DFT results

TiNb$_2$Mo$_4$ [Cm], $\mathrm{Nb_{Ti}}^{0}$, 28-atom cell, chemical potentials of the pure elements by PET-MAD-S 1.6 (machine-learned potential) -> formation enthalpy -0.02 eV
Janus PtSSe, two-dimensional crystal, layer count 3 by WC (remark: doubtful) -> average DOS within approximately ±0.2 eV of the Fermi level 0.142 states/eV per atom
Bi$_2$Te$_3$ [R$\bar{3}$m], two-dimensional crystal, layer count 3 by PBE+D3 -> cleaving energy 0.36 J/m2
Ga3Al3N5P [P3m1], Si substituting for Ga (site 2 of 3), 1 in 9 by PBE -> ΔE$_{sub}$ 0.55 eV